First-principles data

Crystal	Symmetry	Case	Functional	Remark	Result
gaseous PhPO3H2	-	name: phenylphosphonic acid	ωB97M-V//ωB97X-D3(BJ)	not checked against measurements	first adiabatic ionization energy 9.20 eV
amorphous InGaZnO_x (In/Ga/Zn molar ratio 1/2/1)	-	O atom (bonded to 3 In; to 4 In without the defect; 3.20 Å from the defect) at an O vacancy holding one H (charge +1; as H on metal; the missing O was bonded to 3 In and 1 Ga; nearest metals In at 1.9 Å, In at 2.5 Å, In at 2.6 Å, Ga at 2.7 Å and Zn at 3.0 Å)	r²SCAN	such values missed their lab check; a learned potential made the glass; includes a lasting rearrangement of the glass	C_Q (e²qQ/h) of ¹⁷O 3.17 MHz; electric-field-gradient (EFG) asymmetry η 0.66
gaseous SiFCl2	-	name: dichlorofluorosilyl radical	r2SCAN-D4//ωB97X-D3(BJ)	this method's mean absolute error is over its lab check's limit	EA_ad 2.57 eV
surface reaction MoF6_ads → MoF5_ads + F_ads on Mo(110) with 10.7 × 10¹⁴ cm⁻² of preadsorbed H	-	periodic surface cell of 1.12 square nanometres	RPBE//rev-vdW-DF2	the barrier may be too low, as DFT didn't follow the whole path; no saddle was found on the path; the top lies below the separated reactants or products	energy of the highest point on the proposed path relative to the gas-phase reactant -0.68 eV
am-Ga2O3	-	Ga atom (bonded to 5 O at 1.84 to 2.28 Å), undefected host, quenched structure no. 1	r²SCAN	such values missed their lab check; a learned potential made the glass; the sign means little, as η is near 1	nuclear quadrupole coupling constant C_Q of ⁷¹Ga -21.5 MHz; electric-field-gradient (EFG) asymmetry η 0.95
slab model of the antipolar orthorhombic Pbca ZrO2 (011) surface (free-standing, 8 cation layers)	-	indexed in a 10.1 × 5.3 × 5.1 Å basis, double-sided H2O adsorption, 6 per side per 74 Å² cell	one-shot HSE06 on r2SCAN+rVV10 orbitals and geometries	not checked against measurements; sensitive to the arrangement of H; the k-mesh can miss a band edge	χ (bulk CBM, two-surface average) 1.25 eV
bare CoSi2(111), ending in a Si-Co-Si trilayer	-	Si atom (bonded to 3 H and N; one of 3 alike) of intact adsorbed trisilylamine, coverage 0.91 per nm²	r2SCAN ΔSCF on r2SCAN+rVV10 geometries	not checked against measurements; at best metastable, as a reacted form is lower	Si 2p3/2 core-level shift with respect to gaseous SiH3(NSi2H6) (its Si bound to 3 H and N) after addition of the adsorbate-free surface work function -0.71 eV; initial-state part of the Si 2p3/2 shift (relative to Si bonded to 3 H and N in gaseous SiH3(NSi2H6), after adding the adsorbate-free surface's work function) 1.49 eV; final-state (screening) part of the Si 2p3/2 shift (relative to Si bonded to 3 H and N in gaseous SiH3(NSi2H6), after adding the adsorbate-free surface's work function) -2.20 eV
a free-standing (110) film of 16 cation layers cut from polar orthorhombic (Pca21) Hf0.5Zr0.5O2	-	polar axis c, Hf and Zr in alternate planes, bare	r2SCAN+rVV10	not checked against measurements	average cation Bader charge in cation layer 7 from the surface (averaged over both surfaces) 2.67 e; average cation Bader charge in cation layer 8 from the surface (averaged over both surfaces) 2.67 e
gaseous PdF3	-	name: palladium trifluoride	PBE0-D3(BJ)//ωB97X-D3(BJ)	not checked against measurements	vertical electron affinity 4.09 eV; EA_ad 4.47 eV; vertical detachment energy of the anion 4.80 eV
SbOCl⁻ + Cl dissociation channel of electron attachment to an isolated SbOCl2 molecule	-	-	r2SCAN-D4//ωB97X-D3(BJ)	not checked against measurements	thermochemical reaction threshold ΔE(0 K) -0.10 eV
B2 ScAl	Pm-3m	-	HSE	not checked against measurements	ballistic conductance per unit area across the (001) plane 0.379 ×10¹⁵ S/m²; ballistic conductance per unit area across the (110) plane 0.387 ×10¹⁵ S/m²; ballistic conductance per unit area across the (111) plane 0.381 ×10¹⁵ S/m²; ballistic conductance per area, mean over all planes 0.383 ×10¹⁵ S/m²
gaseous Cu(N2)⁻	-	anion of: (dinitrogen)copper	ωB97M-V//ωB97X-D3(BJ)	-	2S+1 (ground state) 1